Calculated properties

WNi2 in P6/mmm, no. 191 by r²SCAN -> V/N 12.1 Å3/atom